Formula	Space group	Case	Theory	Li migration energy Em (vacancy mechanism) [eV]
gamma-LiFeO2	I41/amd	ion: Li, by: vacancy, directions: 1	r2SCAN+U (on a learned potential's structures, which DFT didn't relax again where its forces were small, with any size correction from that potential's own relaxations)	0.88